We ran RPBE//rev-vdW-DF2 on the reaction Mo(CH2CHCH2)Cp(CO)2* → Mo(CH2CHCH)Cp(CO)2* + H* on Mo(110) precovered with 9.1 CO per nm² (lateral cell area: 1.75 nm²) and found that its transition-state energy relative to that on the clean surface, both referenced to the gas phase is 3.26 eV.
We ran DD-r²SCAN on a Tc(Al) center in α-Al2O3 (space group R-3c) (most stable geometry for each charge state) (remark: the supercell may bias an open shell's anisotropy; not checked against measurements) and found that its P_min (q = 0), lowest principal value of the elastic dipole tensor Pij (P > 0 for expansion) is 11.9 eV, its P2 (q = 0), elastic dipole tensor eigenvalue with P1 ≤ P2 ≤ P3 (positive for expansion) is 13.7 eV and its largest eigenvalue of the defect force-dipole tensor at charge 0 (positive when the defect expands the lattice) is 14.7 eV.